Simulation summary

Within DFT-r2SCAN, vanadium at the titanium position (next to 5 C and 1 N) in TiHfCN (space group P4mm) (1/12 substitution) is found to have a lattice constant a of 3.135 Å, a lattice constant c of 13.41 Å, a mean distance from the doped site to its 6 nearest neighbours of 2.221 Å and a change in volume per atom of -0.371 %.

Within DFT-HSE06, the point defect As_Se (site 1 of 2) in a sheet of In2SSe2 (1/8 substitution) is found to have a lattice constant a of 4.009 Å, a lattice constant b of 6.917 Å, a height between the outermost atoms of 7.875 Å, a mean distance from the doped site to its 3 nearest neighbours of 2.625 Å and a change in area per atom of 1.183 %.

The point defect Br_S in Cu2InAlSSe3 (space group P1) (1/4 substitution) was studied in DFT-r2SCAN, where its lattice constant a equals 5.652 Å, its lattice constant b equals 5.674 Å, its lattice constant c equals 6.964 Å, its mean distance from the doped site to its 4 nearest neighbours equals 2.756 Å and its change in volume per atom equals 2.915 %.

Within DFT-r2SCAN, Ta3Al2C (space group P4_132) is found to have a lattice constant a of 7.063 Å.